polar tetragonal (P4mm) PbZr0.5Ti0.5O3(001) slab between the (001) faces of two short-circuited vanadium electrodes, 16 cation planes thick, ending in (Zr,Ti)O2 below and PbO above, ordered alloy, bcc V strained to fit the film, single domain, polarized away from the top interface, at the interface that the polarization points away from
functional: r2SCAN+rVV10
remark: not checked against measurements; the electrode is strained by up to 5.3%; an interface reacted
area-normalised count of contacts from film oxygen to electrode vanadium: 31.4 per nm²
minimum distance between O in the film and V in the electrode: 2.00 Å
average O–V contact length (O in the film, V in the electrode): 2.02 Å
area-normalised count of contacts from film lead to electrode vanadium: 25.2 per nm²
minimum distance between Pb in the film and V in the electrode: 3.02 Å
average Pb–V contact length (Pb in the film, V in the electrode): 3.07 Å